Simulation summary

initially bare monoclinic HfO2(-111), then modified (O replaced by S: 5.3 per nm²), recoil ejection of HfS3 from the surface, kick along the outward normal to the group HfS3 as a whole with ligands that it shared with its neighbours, which has 3 Hf-O and 5 S-Hf bonds to the surface and whose Hf lies 1.44 Å below the highest atom, 1.31 nm² cell at 0 K
functional: r2SCAN+rVV10 on r2SCAN geometries
remark: not checked against measurements
frozen-atom removal energy (to take neutral HfS3 far away with every atom frozen): 18.15 eV

4H-SiC (P6_3mc, hexagonal), B–Al complex (BSi–AlSi), 4H polytype, charge -1, spin 1/2, on the hexagonal site of Si and the quasi-cubic site of Si, about Cs symmetry, nucleus: B with 3 C at 1.60 to 1.66 Å, part of the defect, 2.5 Å from the atom with the most spin
functional: DFT-HSE06
remark: in a test radical the isotropic part was over 25% off the all-electron value
isotropic ¹¹B hyperfine coupling a: -1.38 MHz
axial ¹¹B hyperfine coupling b (A∥ = a + 2b): 0.76 MHz

HfSiO4 (I4_1/amd, tetragonal), vacancy–Y complex (VO–YHf), charge -1
functional: DFT-r2SCAN
remark: such values missed their lab check
initial-state O 1s binding-energy shift from the perfect crystal (one atom 3.2 Å from the defect's centre, the higher in value of 2 sorts there): -0.62 eV
initial-state O 1s binding-energy shift from the perfect crystal (mean over 2 atoms 3.3 Å from the defect's centre): -0.15 eV
initial-state O 1s binding-energy shift from the perfect crystal (mean over 2 atoms 3.4 Å from the defect's centre, the lower in value of 2 sorts there): -0.51 eV
initial-state O 1s binding-energy shift from the perfect crystal (one atom 3.4 Å from the defect's centre, the higher in value of 2 sorts there): -0.44 eV

amorphous indium gallium zinc oxide with an atomic ratio of In:Ga:Zn = 2:1:2, Zn atom (bonded to 4 O; 3.44 Å from the defect) at an O vacancy with one H 2.9 Å away (charge -1; as H on metal; the missing O was bonded to 2 Ga and 1 Zn; the metals nearest to the vacant site are In at 2.1 Å, In at 2.1 Å, Zn at 2.2 Å, Zn at 3.3 Å and Ga at 3.4 Å)
functional: DFT-r2SCAN
remark: not checked against measurements; a learned potential made the glass; it may ionize in a larger cell; metals trap two of the electrons, and in HSE06 such forms are almost never as stable as charge +1; includes a lasting rearrangement of the glass; without the cell's charged background, about 0.2 eV higher per unit of positive charge; with the core hole its sign may differ
initial-state Zn 1s binding-energy shift (relative to its element's mean in the defect-free film): 0.48 eV
initial-state Zn 1s binding-energy shift (relative to the same atom without the defect): 0.44 eV

gaseous NbPhF4, name: tetrafluoro(phenyl)niobium
functional: binary-encounter-Bethe (BEB) theory on Hartree-Fock orbitals with an ωB97M-V threshold
remark: not checked against measurements
total electron-impact ionization cross section at 70 eV: 17.6 Å²
total electron-impact ionization cross section at 100 eV: 18.1 Å²
total electron-impact ionization cross section at 200 eV: 15.5 Å²
total electron-impact ionization cross section at 500 eV: 9.72 Å²
total electron-impact ionization cross section at 1000 eV: 6.07 Å²

H interstitial near the interface of SiO2 and Si0.5Ge0.5(001) strained to Si, 5.4 Å into the amorphous SiO2 from interface 1, bonded to 1 O at charge +1, bonded to 1 Si at charge -1
functional: DFT-r2SCAN
remark: one site in one model; its depth differs with its charge; the same calculation in HSE06 missed its lab check
transition level above valence band of Si0.5Ge0.5 (+1/-1): 0.14 eV

(101)-oriented α-cristobalite SiO2 with a single-silanol surface concentration of 4.9 × 10¹⁴ cm⁻², C atom (in C5H14InO; bonded to 3 H and In; one of 2 alike) of reacted InMe2(OiPr) (turned into C5H14InO (with H from the slab, on O)), coverage 0.61 per nm²
functional: HSE06 ΔSCF on r2SCAN+rVV10 geometries
remark: not checked against measurements; other products may be lower
core-level C 1s binding-energy shift (relative to C bonded to 3 H and In in gaseous InMe2(OiPr)): -0.26 eV

interstitial metal atom, Fe, in a-SiN:H with hydrogen concentration of 20 at.%, mean over cells' lowest sites
functional: DD-PBE0 on r2SCAN geometries
remark: not checked against measurements; the glass is a bond-switching model; the guest binds to a flaw of the glass in some cells; this method may prefer other sites
transition level above valence band (+2/0): 2.65 eV

W at the Σ13 (431)[-111] STGB in fcc Cu, substituting for Cu 1.6 Å from the boundary plane, one solute atom per 0.98 nm²
functional: DFT-r2SCAN
remark: this method missed its lab check
segregation energy from a substitutional site in bulk Cu (negative if bound): -0.32 eV

wurtzite GaN, vacancy–Sc complex (VN–ScGa), charge -1, spin 1, about Cs symmetry, nucleus: Ga with 4 N at 1.94 to 1.95 Å, 5.08 Å from the atom with the most spin
functional: r2SCAN on HSE06 geometries
remark: the ground state is unsure; the sign means little, as η is near 1
quadrupole coupling eQVzz/h of ⁶⁹Ga: -1.80 MHz

ordered Ga0.5Al0.5Sb (P-4m2, tetragonal), P at an interstitial site (P_{i}), an ordered alloy
functional: r2SCAN+rVV10 with HSE06 band edges
remark: a lower state may be missing
highest stable charge: 1 e
lowest stable charge: -1 e

one Br atom on a suspended h-BN monolayer with a V_B whose 3 rim atoms are O-substituted
functional: HSE06-D3(BJ) on r2SCAN+rVV10 geometries
remark: r2SCAN+rVV10 missed the one such barrier measured; bonds of the sheet break open; the atom probably desorbs more easily than it passes; partly strain, at r2SCAN+rVV10's lattice constant
barrier to pass through the sheet from where it lands: 4.84 eV

amorphous In-Ga oxide (In:Ga = 1:2), O atom (bonded to 2 In and 2 Ga at 1.93 to 2.24 Å), defect-free, quenched sample 5
functional: r2SCAN with semicore states
remark: such values missed their lab check; a learned potential made the glass
quadrupole coupling C_Q of ¹⁷O: 1.35 MHz

AlSb (F-43m), in tension along [110], other stresses relaxed
functional: DFT-r2SCAN
transverse strain (perpendicular to the load and to [001], at 15% tensile strain): -0.1 %
transverse strain (perpendicular to the load and to [001], at 17.5% tensile strain): 0.0 %
transverse strain (perpendicular to the load and to [001], at 20% tensile strain): 0.1 %
transverse strain (perpendicular to the load and to [001], at 22.5% tensile strain): 0.1 %
transverse strain (perpendicular to the load and to [001], at 25% tensile strain): 0.1 %
transverse strain (perpendicular to the load and to [001], at 27.5% tensile strain): 0.0 %

CoSi2(111) without adsorbates, its outer trilayer consisting of one Co plane between two Si planes, I atom (bonded to Ti, and to Co and Si of the surface; one of 2 alike) of intact adsorbed TiI4, coverage 0.91 per nm²
functional: r2SCAN+rVV10
remark: partly dissociated, with a bond stretched by over 18%; at best metastable, as a reacted form is lower
bond length I-Ti: 3.11 Å
bond length I-Co (to the surface): 2.67 Å
bond length I-Si (to the surface): 2.74 Å
height above the adsorbate-free surface's top heavy atom: 2.1 Å

inward diffusion of B at the Si/Ti-terminated TiSi(210) surface, axes b < c < a, 1.0 B atoms/nm², from its most stable site up to 2.15 Å deep to that 2.15 to 4.3 Å deep
functional: r2SCAN+rVV10 on rescaled rev-vdW-DF2 geometries
remark: not checked against measurements; run without spin, though it may be magnetic; a host atom moved far off its site
overall barrier (without zero-point energy): 2.94 eV

CoAl (Pm-3m), in uniaxial strain normal to (100), lateral lattice held
functional: DFT-PBEsol
remark: past the first instability in r2SCAN
true tensile stress (at 66% tensile strain): 39.1 GPa

Si-N cleavage reaction in the SiN_x wet etch by aqueous H3PO4 (model cluster SiF3-N(SiH3)2), 1 further explicit water, etchant at 1 mol/L, associative path
functional: LC-ωPBE-D3(BJ)/SMD//B3LYP-D4
remark: this method missed its lab check; the change with temperature is unreliable; ωB97M-V's Si-N barriers are far below those from measured etch rates
log10 of the Eyring rate per bond in s⁻¹ (80 °C, 1 mol/L of etchant): 5.8
log10 of the Eyring rate per bond in s⁻¹ (160 °C, 1 mol/L of etchant): 5.1

IrAl (Pm-3m, cubic), N atoms randomly occupying interstitial sites, 2.8 per 100 lattice sites, begun on the site that a learned potential chose
functional: DFT-PBEsol
remark: the interstitials may not be on their most stable site; many interstitials left their starting site
change in energy per interstitial (if begun instead on the site that a DFT search chose): -0.03 eV

the aqueous oxidation of the Si-Si bond of Si(OH)-Si at a corner of a ten-atom cage cut from silicon and capped with H, as on a (111) face (a cluster model of silicon) by ClO⁻, 3 further explicit waters, etchant at 1 mol/L, one-step oxidation
functional: ωB97M-V/C-PCM//B3LYP-D4
remark: this method missed its lab check; the change with temperature is unreliable; only the oxidant's O transfer was searched, and its Cl transfer may be much faster
log10 of the Eyring rate per bond in s⁻¹ (80 °C, 1 mol/L of etchant): 5.8

ZrO2 + 6.25 at.% La + 6.25 at.% Ta (cation basis), orthorhombic Pbca, antipolar, clamped to the polar phase's (001) plane at +2% biaxial strain, in its own lowest orientation, one quasi-random Zr28La2Ta2O64 cell
functional: DFT-PBEsol
remark: not checked against measurements
shortest edge of the pseudocubic cell: 4.972 Å
middle edge of the pseudocubic cell: 5.188 Å
longest edge of the pseudocubic cell: 5.382 Å

product complex (PC) for TiH3I + H2 → TiH4 + HI (protolysis, gas phase), singlet
functional: r2SCAN-D4//ωB97X-D3(BJ)
remark: not checked against measurements
enthalpy at 298 K relative to the separated reactants: 168.3 kJ/mol

the gas-phase protolysis W(CH3O)Cl4 + CH3OH → W(CH3O)2Cl3 + HCl
functional: ωB97M-V//ωB97X-D3(BJ)
remark: this method missed its lab check on transition metals' reaction enthalpies; strong spin-orbit coupling is left out
reaction enthalpy at 298 K: -28.2 kJ/mol
Gibbs energy of reaction at 100 °C and 1 bar: -19.2 kJ/mol
Gibbs energy of reaction at 200 °C and 1 bar: -16.7 kJ/mol
Gibbs energy of reaction at 300 °C and 1 bar: -14.3 kJ/mol
Gibbs energy of reaction at 400 °C and 1 bar: -12.0 kJ/mol

cleavage of SiHCl3* into SiHCl2* + Cl* on a NiSi2(111) slab terminated by Si and pre-covered by 5.2 CH2CHCH2 per nm², 1.15 nm² cell
functional: harmonic transition-state theory on optB88-vdW//rev-vdW-DF2
remark: the same calculation in rev-vdW-DF2 missed its lab check on clean surfaces' barriers; the surface itself rearranges; the layer has a lower arrangement that the search missed; the search may have missed a lower arrangement of the layer; the barrier may be too low, as DFT didn't follow the whole path
log10 of the forward rate constant in s⁻¹ (200 °C): -8.8
log10 of the forward rate constant in s⁻¹ (300 °C): -5.0
log10 of the forward rate constant in s⁻¹ (400 °C): -2.4
log10 of the backward rate constant in s⁻¹ (300 °C, per site at unit coverages): -2.6